DFT results

Compound; System; Theory; Remark; Result
gas-phase protolysis Ru(EtCp)2 + CH3OH → Ru(CH3O)(EtCp) + EtCpH; EtCpH: 1-ethylcyclopentadiene; transition-state theory with Eckart tunneling on PBE0-D3(BJ)//ωB97X-D3(BJ); the same calculation in ωB97M-V missed its lab check on rates; "log10 of the bimolecular rate constant in cm³/(molecule·s) at 100 °C (high-pressure limit) -42.8; log10 of the bimolecular rate constant in cm³/(molecule·s) at 200 °C (high-pressure limit) -35.6; log10 of the bimolecular rate constant in cm³/(molecule·s) at 300 °C (high-pressure limit) -31.6; log10 of the bimolecular rate constant in cm³/(molecule·s) at 400 °C (high-pressure limit) -29.0"
homogeneous gas reaction in which WF6 and SiCl4 swap ligands to yield WClF5 and SiCl3F; -; transition-state theory with Eckart tunneling on r2SCAN-D4//ωB97X-D3(BJ); not checked against measurements; "log10 of the bimolecular rate constant in cm³/(molecule·s) at 100 °C (high-pressure limit) -33.3; log10 of the bimolecular rate constant in cm³/(molecule·s) at 200 °C (high-pressure limit) -29.3; log10 of the bimolecular rate constant in cm³/(molecule·s) at 300 °C (high-pressure limit) -26.7; log10 of the bimolecular rate constant in cm³/(molecule·s) at 400 °C (high-pressure limit) -24.9"
the gas-phase protolysis InCp + HCOOH → In(HCOO) + CpH; -; transition-state theory with Eckart tunneling on CCSD(T)//ωB97X-D3(BJ); "the same calculation in ωB97M-V missed its lab check on rates; its basis overbinds saddles with such heavy atoms, so the barrier is probably too low"; "log10 of the bimolecular rate constant in cm³/(molecule·s) at 100 °C (high-pressure limit) -21.3; log10 of the bimolecular rate constant in cm³/(molecule·s) at 200 °C (high-pressure limit) -19.9; log10 of the bimolecular rate constant in cm³/(molecule·s) at 300 °C (high-pressure limit) -18.8; log10 of the bimolecular rate constant in cm³/(molecule·s) at 400 °C (high-pressure limit) -18.0"
the gas-phase oxidative addition Ru(CO)3 + CH3OH → RuH(CH3O)(CO)3; -; transition-state theory with Eckart tunneling on PBE0-D3(BJ)//ωB97X-D3(BJ); "the same calculation in ωB97M-V missed its lab check on rates; overstated, as the saddle lies below the reactants; may be far slower at low pressure"; "log10 of the bimolecular rate constant in cm³/(molecule·s) at 100 °C (high-pressure limit) -13.4; log10 of the bimolecular rate constant in cm³/(molecule·s) at 200 °C (high-pressure limit) -13.7; log10 of the bimolecular rate constant in cm³/(molecule·s) at 300 °C (high-pressure limit) -13.8; log10 of the bimolecular rate constant in cm³/(molecule·s) at 400 °C (high-pressure limit) -13.8"
the gas-phase ligand exchange WF6 + Al(CH3)3 → W(CH3)F5 + Al(CH3)2F; -; transition-state theory with Eckart tunneling on r2SCAN-D4//ωB97X-D3(BJ); not checked against measurements; "log10 of the bimolecular rate constant in cm³/(molecule·s) at 100 °C (high-pressure limit) -16.5; log10 of the bimolecular rate constant in cm³/(molecule·s) at 200 °C (high-pressure limit) -16.1; log10 of the bimolecular rate constant in cm³/(molecule·s) at 300 °C (high-pressure limit) -15.8; log10 of the bimolecular rate constant in cm³/(molecule·s) at 400 °C (high-pressure limit) -15.6"
the gas-phase reaction RuO4 + Si(OH)(OSiH3)3 → RuO3(OSi(OSiH3)3)(OH); "second reactant: a molecular model of a lone silanol; surface modeled: silica"; transition-state theory with Eckart tunneling on PBE0-D3(BJ)//ωB97X-D3(BJ); not checked against measurements; "log10 of the bimolecular rate constant in cm³/(molecule·s) at 100 °C (high-pressure limit) -30.4; log10 of the bimolecular rate constant in cm³/(molecule·s) at 200 °C (high-pressure limit) -27.2; log10 of the bimolecular rate constant in cm³/(molecule·s) at 300 °C (high-pressure limit) -25.2; log10 of the bimolecular rate constant in cm³/(molecule·s) at 400 °C (high-pressure limit) -23.7"
gas-phase abstraction pathway from SiHCl3 + Cl to SiCl3 + HCl; -; transition-state theory with Eckart tunneling on PBE0-D3(BJ)//ωB97X-D3(BJ); overstated, as the saddle lies below the reactants; "log10 of the bimolecular rate constant in cm³/(molecule·s) at 100 °C (high-pressure limit) -10.9; log10 of the bimolecular rate constant in cm³/(molecule·s) at 200 °C (high-pressure limit) -10.9; log10 of the bimolecular rate constant in cm³/(molecule·s) at 300 °C (high-pressure limit) -11.0; log10 of the bimolecular rate constant in cm³/(molecule·s) at 400 °C (high-pressure limit) -11.0"
gas-phase reaction HF + Si(OCH3)(OSiH3)3 → Si(OH)(OSiH3)3 + CH3F; "second reactant: a molecular model of a methoxy group; surface modeled: silica"; transition-state theory with Eckart tunneling on r2SCAN-D4//ωB97X-D3(BJ); not checked against measurements; "log10 of the bimolecular rate constant in cm³/(molecule·s) at 100 °C (high-pressure limit) -45.6; log10 of the bimolecular rate constant in cm³/(molecule·s) at 200 °C (high-pressure limit) -38.8; log10 of the bimolecular rate constant in cm³/(molecule·s) at 300 °C (high-pressure limit) -34.4; log10 of the bimolecular rate constant in cm³/(molecule·s) at 400 °C (high-pressure limit) -31.2"
gas-phase ligand exchange TiCpCl3 + Al(CH3)3 → Ti(CH3)CpCl2 + Al(CH3)2Cl; -; transition-state theory with Eckart tunneling on PW6B95-D3(BJ)//ωB97X-D3(BJ); "not checked against measurements; overstated, as the saddle lies below the reactants"; "log10 of the bimolecular rate constant in cm³/(molecule·s) at 100 °C (high-pressure limit) -16.5; log10 of the bimolecular rate constant in cm³/(molecule·s) at 200 °C (high-pressure limit) -16.5; log10 of the bimolecular rate constant in cm³/(molecule·s) at 300 °C (high-pressure limit) -16.5; log10 of the bimolecular rate constant in cm³/(molecule·s) at 400 °C (high-pressure limit) -16.5"
the gas-phase oxidative addition Rh(MeCp) + Si2H6 → Rh(MeCp)(SiH3)2; -; transition-state theory with Eckart tunneling on PBE0-D3(BJ)//ωB97X-D3(BJ); "the same calculation in ωB97M-V missed its lab check on rates; in ωB97M-V at 300 °C it's limited by collisions, so only an upper bound; needs a change of spin, so may be far slower; overstated, as the saddle lies below the reactants; may be far slower at low pressure; a path in another spin may be far faster"; "decadic logarithm of the infinite-pressure rate coefficient in cm³ s⁻¹ molecule⁻¹ for the triplet route at 100 °C -9.5; decadic logarithm of the infinite-pressure rate coefficient in cm³ s⁻¹ molecule⁻¹ for the triplet route at 200 °C -9.4; decadic logarithm of the infinite-pressure rate coefficient in cm³ s⁻¹ molecule⁻¹ for the triplet route at 300 °C -9.4; decadic logarithm of the infinite-pressure rate coefficient in cm³ s⁻¹ molecule⁻¹ for the triplet route at 400 °C -9.4"
gas-phase abstraction pathway from GaF3 + H to GaF2 + HF; -; transition-state theory with Eckart tunneling on ωB97M-V//ωB97X-D3(BJ); -; "log10 of the bimolecular rate constant in cm³/(molecule·s) at 100 °C (high-pressure limit) -14.0; log10 of the bimolecular rate constant in cm³/(molecule·s) at 200 °C (high-pressure limit) -13.2; log10 of the bimolecular rate constant in cm³/(molecule·s) at 300 °C (high-pressure limit) -12.7; log10 of the bimolecular rate constant in cm³/(molecule·s) at 400 °C (high-pressure limit) -12.3"
gas-phase silyl group transfer between IrH(CO)4 and SiH4 producing Ir(SiH3)(CO)4 and H2; -; transition-state theory with Eckart tunneling on CCSD(T)//ωB97X-D3(BJ); "not checked against measurements; its basis overbinds saddles with such heavy atoms, so the barrier is probably too low"; "log10 of the bimolecular rate constant in cm³/(molecule·s) at 100 °C (high-pressure limit) -46.9; log10 of the bimolecular rate constant in cm³/(molecule·s) at 200 °C (high-pressure limit) -39.9; log10 of the bimolecular rate constant in cm³/(molecule·s) at 300 °C (high-pressure limit) -35.2; log10 of the bimolecular rate constant in cm³/(molecule·s) at 400 °C (high-pressure limit) -31.9"